Calculated properties

r²SCAN predicts that Y$_{2}$Rh$_{3}$Cu in R-3m, No. 166 has a bulk modulus of 148 GPa.